DFT results

[DFT-r2SCAN] Ni3Al (Pm-3m), N trapped at a vacancy of Al (remark: not checked against measurements; run without spin, though r2SCAN would give the crystal moments): common logarithm of the vacancy content per matrix atom that puts half of the N in N–vacancy complexes at 100 °C = -7.4, common logarithm of the vacancy content per matrix atom that puts half of the N in N–vacancy complexes at 400 °C = -5.0, common logarithm of the vacancy content per matrix atom that puts half of the N in N–vacancy complexes at 800 °C = -3.9